{"formula": "Pb2CdSeSTe", "sg": "Cm", "xc": "MACE-MPA-0 (machine-learned potential)", "maximum phonon frequency at Γ (simulation cell) [cm^-1]": 204.3, "ΔH_mix relative to Pb2CdSe2Te (P3m1) and Pb2CdS2Te (P3m1) [meV/atom]": 0.645}
{"formula": "CaSi2", "sg": "P4332, no. 212", "xc": "MACE-MPA-0 (machine-learned potential)", "maximum phonon frequency at Γ (simulation cell) [cm^-1]": 382.1}
{"formula": "Cs2PbSb2", "sg": "Ibam", "xc": "DFT-LDA", "maximum phonon frequency at Γ (simulation cell) [cm^-1]": 151.8}
{"formula": "Pb5SnO8", "sg": "P-1, no. 2", "xc": "r²SCAN+rVV10", "maximum phonon frequency at Γ (simulation cell) [cm^-1]": 670.8, "ΔH_mix relative to Sn3O4 (P21/c) and Pb3O4 (P21/c) [meV/atom]": -108.2}
{"formula": "ordered Sn0.75Ge0.25Te", "sg": "R3m, no. 160", "xc": "DFT (PBEsol)", "maximum phonon frequency at Γ (simulation cell) [cm^-1]": 112.2, "ΔH_mix relative to GeTe (R3m) and SnTe (R3m) [meV/atom]": 16.50}
{"formula": "MgHg2Se3", "sg": "Cm", "xc": "DFT (PBEsol)", "maximum phonon frequency at Γ (simulation cell) [cm^-1]": 278.8}
{"formula": "Ba5In", "sg": "P4/mmm", "xc": "MACE-MPA-0 (machine-learned potential)", "maximum phonon frequency at Γ (simulation cell) [cm^-1]": 87.58}
{"formula": "Ga3In3Sb2As4", "sg": "Cm, no. 8", "xc": "r2SCAN meta-GGA", "maximum phonon frequency at Γ (simulation cell) [cm^-1]": 243.2}